Calculated properties

DFT-HSE06 gives NiLaO6Br (space group P312, trigonal) (remark: not the ground state) an elastic constant C33 of 200.4 GPa and an elastic constant C44 of 59.17 GPa.
DFT-r2SCAN predicts that Cu6MgGe (space group Cmmm) (P4/mmm order) has an average DOS within approximately ±0.4 eV of the Fermi level of 0.281 states/eV per atom.
DFT-HSE06 gives TiFe6Ge4Si2 (space group P6/mmm) (+1.5% uniaxial strain along [1-100]) a near-EF spin polarization of 5.31 %.
DFT-PBEsol gives Au9NiAg2 (space group C2/m, monoclinic) an average DOS within approximately ±0.4 eV of the Fermi level of 0.425 states/eV per atom.
vdW-DF-cx gives In6PAs2Sb3 (space group Cm) an average volume per atom of 31.7 A^3/atom.
DFT (LDA) gives RuMoN2 (space group R-3m) an average DOS within approximately ±0.2 eV of the Fermi level of 0.706 states/eV per atom and an average Fermi velocity of 4.657 10⁵ m/s.
DFT-HSE06 gives HfSb2 (space group Pnma) (remark: doubtful: it includes the strain energy of another functional's geometry) a ΔEf of -0.51 eV atom⁻¹.
MS1 predicts that Mo3Cr2C2N3 (space group I4mm) (remark: doubtful) has a net magnetization of 0.41 Bohr magnetons per atom.
DFT-PBEsol gives In5Al3Pd2Ce (space group Cm, monoclinic) a distance from aluminum to the closest atom in its first coordination shell of 2.474 Å and a longest Al–X distance (X = first-shell neighbor) of 3.019 Å.
DFT-r2SCAN gives PdK2S2 (space group Cmc21, orthorhombic) a GH of 14.86 GPa, a VRH Young's modulus of 39.33 GPa, a total-energy difference E − E_Immm of 19.45 meV per atom, a Poisson's ratio νH in the Hill approximation of 0.324 and a longitudinal wave velocity of the polycrystalline aggregate of 4.145 km s⁻¹.
DFT-PBEsol predicts that BeZnSeTe (space group Pmm2) has a lowest optical phonon frequency at Γ (imaginary shown as negative) of 80.74 1/cm, an orientationally averaged electronic relative permittivity εr,∞ of 7.585 and a polarization-averaged long-wavelength refractive index of 2.754.
SOGGA predicts that Cd3HgSe2Te2 (space group R3m, rhombohedral) (-3% biaxial strain parallel to (10-10)) has a total energy per atom referenced to zero strain of 11.74 meV per atom and an average in-plane stress (tensile positive) of -1.930 GPa.